Calculated properties

overall ALD reaction RuO4(g) + 4 HCOOH(g) → Ru(s) + 4 CO2(g) + 4 H2O(g); r²SCAN+rVV10//rev-vdW-DF2 (remark: this method missed its lab check, putting depositions too far uphill); electronic contribution to the reaction energy -6.90 eV; reaction free energy at 200 °C with each gas at 1 bar -8.79 eV; reaction free energy at 300 °C with each gas at 1 bar -9.18 eV; reaction free energy at 400 °C with each gas at 1 bar -9.57 eV
Sr-substituted polar orthorhombic ZrO2 with Sr on 9.38% of cation sites and 4.69% of the O sites vacant to compensate it, stress-free, one quasi-random Zr29Sr3O61 cell; PBEsol (remark: not checked against measurements); average high-frequency dielectric constant ε_∞ 5.25
amorphous HfO2 with 6.7 OH per nm², reaction O-H* + HfCl4 → O-HfCl3* + HCl at a full inhibitor layer of iodoethane (bound by EtI → C2H5* + I*; 1.7 per nm²), 1.19 nm² cell; rev-vdW-DF2//r²SCAN+rVV10 (remark: not checked against measurements; one patch of a glass that a learned potential made); apparent barrier (transition state vs. separated reactants) -0.38 eV; surface reaction barrier starting from the adsorbed state 1.00 eV; TS energy on the inhibited surface relative to that on the uninhibited surface, each at its best site 0.93 eV; ΔE_r for forming the adsorbed products from the non-interacting reactants -0.57 eV; reaction energy from the separated reactants to the separated products -0.43 eV
activated complex through which BCl3 and AlH3 exchange ligands in the gas phase to form BHCl2 and AlH2Cl, singlet path, step 2 of 2; ωB97X-D3(BJ); Al-Cl internuclear distance for the bond formed in going from reactants to products 2.15 Å; MBO(Al–Cl) for the bond formed during the reaction 0.95
the reaction Ni(CH3C(O)CC(CH3)O)* → Ni* + CH3C(O)CC(CH3)O* on Al/Ni-terminated NiAl(110); optB88-vdW//rev-vdW-DF2 (remark: this method puts whole depositions too far uphill); reaction energy E_rxn, non-interacting separate adsorbates 0.17 eV
the gas-phase reaction Ti(NMe2)3(OtBu) → Ti(NMe2)3(OH) + Me2C=CH2; transition-state theory on CCSD(T)//ωB97M-V (remark: not checked against measurements); decadic logarithm of k∞ in s⁻¹ at a temperature of 200 °C -15.1; decadic logarithm of k∞ in s⁻¹ at a temperature of 300 °C -10.0; decadic logarithm of k∞ in s⁻¹ at a temperature of 400 °C -6.5
gas-phase reaction AlMe2Cl(NCMe) → AlMe2Cl + MeCN, NCMe: acetonitrile; a collision-limit estimate on CCSD(T)//PBE0-D3(BJ) (remark: not checked against measurements); log10 of the upper-bound first-order rate constant (s⁻¹) in the high-pressure limit at 200 °C 8.5; log10 of the upper-bound first-order rate constant (s⁻¹) in the high-pressure limit at 300 °C 10.1; log10 of the upper-bound first-order rate constant (s⁻¹) in the high-pressure limit at 400 °C 11.1
gas-phase reaction Hf(NEtMe)(OMe)3 → Hf(NEtMe)(OMe)2 + OMe; ωB97M(2)//PBE0-D3(BJ) (remark: not checked against measurements); bond dissociation enthalpy at 298 K 486.8 kJ mol⁻¹
a parallel bilayer of WSe2 midway between AbA BcB and AbA CaC stacking, sites lettered from the bottom, anions in capitals, doped by two symmetric gates, carriers at 300 K, atoms held fixed; r²SCAN+rVV10 (remark: not checked against measurements); F_el − F_el(AbA BcB) at 3×10¹³ holes per cm² 15.17 meV per unit cell; F_el − F_el(AbA BcB) at 1×10¹³ holes per cm² 14.72 meV per unit cell; F_el − F_el(AbA BcB) at 0.3×10¹³ holes per cm² 14.49 meV per unit cell; electronic free energy relative to AbA BcB stacking with no carriers 14.38 meV per unit cell; electronic free energy vs. AbA BcB stacking at 0.3×10¹³ e⁻/cm² 14.39 meV per unit cell; electronic free energy vs. AbA BcB stacking at 1×10¹³ e⁻/cm² 14.38 meV per unit cell
SiCl2CH3(a) → SiClCH3(a) + Cl(a) on the Cu(111) facet; RPBE//rev-vdW-DF2; forward activation barrier from the adsorbed reactant 0.37 eV
ZrCl4 adsorbate on θ-TaN(0001) with 100% NH occupancy of the next N layer sites, coverage 1.12 per nm², intact; r²SCAN+rVV10 (remark: an idealized termination); E_def,surf 1.00 eV; adsorbate distortion energy 2.99 eV; interaction energy between the distorted adsorbate and distorted surface -5.60 eV; non-local dispersion part of the adsorption energy -0.72 eV; change in zero-point vibrational energy on adsorption 0.02 eV; ω_max of the adsorbate (harmonic) 314 cm⁻¹
alpha-quartz SiO2, As_Si defect, charge 0, spin 1/2, about C2 symmetry, nucleus: O with 1 Si at 1.63 Å and 1 As at 1.74 Å, 1.74 Å from the atom with the most spin, mean of 2 alike; r²SCAN on HSE06 geometries (remark: this charge is never the stable one; in a test radical the isotropic part was over 25% off the all-electron value); isotropic part of the ¹⁷O hyperfine tensor -26.3 MHz; ¹⁷O axial hyperfine parameter b with A∥ = a + 2b -7.63 MHz
amorphous AlF3, reaction Al(NMe2)* + F* + HNMe2(g) → Al(NMe2)2* + HF(g) at a top Al atom (originally bonded to 5 F), 1.39 nm² cell; rev-vdW-DF2//r²SCAN+rVV10 (remark: not checked against measurements; one site of one small amorphous model); energy change on ligand uptake 0.71 eV
thermal atomic layer deposition of PtSi from sequential Pt(CH2CHCH2)2 and SiH4 pulses on the silicon-terminated PtSi(011) surface (lattice parameters b < a < c), doses: 10 Pa for 2 s then 100 Pa for 10 s, with 5 s purges; a mean-field microkinetic model on RPBE//rev-vdW-DF2 (worse than guessing on published processes) (remark: this model missed its lab check; growth from the precursor alone may be false; the model has no sink for the precursor's carbon, so any that stays limits growth; saturation is unsure, as dense layers rebuild the surface; no growth of PtSi, with solid C favoured; that may be false, as this functional puts deposition too far uphill); net per-cycle Pt growth at 400 °C 0.025 atoms/nm²; net per-cycle Si growth at 400 °C 0.025 atoms/nm²
LaCl3⁻ + PH3 channel of dissociative attachment to LaCl3(PH3) in the gas phase; CCSD(T)//ωB97X-D3(BJ) (remark: not checked against measurements); thermodynamic threshold (T = 0 K) -0.83 eV
AlMe3 adsorbed on chlorinated α-Al2O3(0001), with 5.1 terminal Cl and 5.1 bridging OH per nm², coverage 0.73 per nm², intact; r²SCAN+rVV10 (remark: not checked against measurements; at best metastable, as a reacted form is lower in r2SCAN+rVV10); binding energy relative to ½ Al2Me6(g) (negative = more stable than the free dimer) 0.02 eV
reaction ReOF5(g) + e⁻ → ReF5⁻(g) + O(g); B2GP-PLYP-D3(BJ)//ωB97X-D3(BJ) (remark: not checked against measurements); thermodynamic threshold (T = 0 K) 2.06 eV
rs-Al0.67Sc0.33N with 2.08 cation% Mg and 2.08 cation% Hf, stress-free, one quasi-random Al30Sc16HfMgN48 cell; r²SCAN+rVV10; average Bader charge of Al 2.52 e; average Bader charge of Sc 1.89 e; average Bader charge of Mg 1.71 e; average Bader charge of Hf 2.42 e; average Bader charge of N -2.29 e
Si segregant at the coincidence interface between Cu(111) and β-Si3N4(0001), one solute atom per 0.50 nm², matched at 9:1 surface cells, rotated by 0°, Si3N4 strained by -0.3% and -0.3%; PBEsol (remark: the same calculation in r2SCAN missed its lab check; an idealized interface, with no sites tried inside the Si3N4; the conductor would break within itself first; the fracture surfaces are metastable; includes a transfer of charge that parted faces wouldn't have); free-surface minus interface segregation energy per solute atom (Rice-Wang, negative = embrittling), with the solute on the Si3N4 fracture surface 0.45 eV
amorphous InGaZnO_x (In/Ga/Zn molar ratio 1/1/4), O atom (bonded to 1 In and 3 Zn; 2.68 Å from the defect) at interstitial H (charge +1; as a hydroxyl; nearest metals Zn at 2.5 Å, Zn at 2.5 Å, In at 2.6 Å, Zn at 2.7 Å and In at 2.7 Å); LAK on r²SCAN geometries (remark: such values missed their lab check; a learned potential made the glass; includes a lasting rearrangement of the glass); ¹⁷O quadrupolar coupling constant C_Q 2.18 MHz
wurtzite AlN, B_Al–V_N, in its lowest form at each charge; HSE06 (remark: a charge isn't stable at this strain; not checked against measurements); CTL (0/-1) referenced to the valence band edge, +2% in-plane biaxial strain on (001) 4.299 eV
amorphous Si3N4 with 4.3×10¹⁴ cm⁻² NH2 and 4.3×10¹⁴ cm⁻² NH, reaction [C5H9O2]* + Ru(EtCp)2 → EtCp* + [C5H9O2]Ru(EtCp) (Ru(EtCp)2 = bis(ethylcyclopentadienyl)ruthenium) at a full inhibitor layer of pivalic acid (bound by tBuCOOH + NH2* → C5H9O2* + NH3; 3.4 per nm²), 1.16 nm² cell; optB88-vdW//r²SCAN+rVV10 (remark: not checked against measurements; from a constrained structure, not a true saddle; its edge-sharing tetrahedra may be unusually reactive; one patch of a glass that a learned potential made; other bonds change too; the slab has a lower form); apparent barrier (transition state vs. separated reactants) 8.37 eV; surface reaction barrier starting from the adsorbed state 9.22 eV
IrCuB [Fdd2], r2SCAN structure, axes c < a < b; HSE06 + Boltzmann transport with a constant mean free path (remark: the same calculation in r2SCAN missed its lab check); ordinary R_H at 295 K (H ∥ a, low-field limit, negative if electron-like) 2.62 ×10⁻¹⁰ m³/C; normal Hall coefficient at 295 K (low field along b, negative for n-type conduction) -3.82 ×10⁻¹⁰ m³/C; 295 K low-field ordinary Hall coefficient (B along c, electrons negative, holes positive) -5.69 ×10⁻¹⁰ m³/C; ordinary Hall coefficient R_0 in the weak-field limit at 295 K, averaged over directions (negative for electron-like carriers) -2.30 ×10⁻¹⁰ m³/C
wurtzite AlN with B on 16.7% of the cation sites, stress-free, one quasi-random Al40B8N48 cell; r²SCAN+rVV10; mean in-plane Born effective charge of Al (plane normal to c) 2.54 e; mean Born effective charge of aluminum parallel to the c axis 2.72 e; mean in-plane Born effective charge of B (plane normal to c) 2.31 e; mean Born effective charge of boron parallel to the c axis 2.32 e; mean in-plane Born effective charge of N (plane normal to c) -2.50 e; mean Born effective charge of nitrogen parallel to the c axis -2.65 e